DFT results

monoclinic ZrO2 in P2_1/c, S dopant on an O site, charge -1, spin 1/2, on the O site with 3 Zr at a mean 2.09 Å, about C1 symmetry, nucleus: Zr with 7 O at 2.06 to 2.30 Å, 5.63 Å from the atom with the most spin by PBEsol on HSE06 geometries (remark: not checked against measurements) -> ⁹¹Zr quadrupole coupling constant C_Q -24.5 MHz
ordered Hf0.5Zr0.5O2 in Pc, Ta dopant on a Hf site neighboring a Mg dopant on a Hf site, polar orthorhombic phase, Hf and Zr in alternate (001) planes, charge 0, spin 1/2, about C1 symmetry, nucleus: Zr with 7 O at 2.02 to 2.28 Å, 2.28 Å from the atom with the most spin by DD-PBE0 on HSE06 geometries -> ⁹¹Zr quadrupole coupling constant C_Q -35.3 MHz, net spin within the atom's Voronoi cell -0.010 electrons